DFT results

* ZnAgSb (P63mc): HSE06 calculated band gap 0.0 eV
* AlRuO3 (Pm-3m): MACE-MPA-0 (machine-learned potential) lowest optical phonon at the zone centre (negative if imaginary) -283.8 cm⁻¹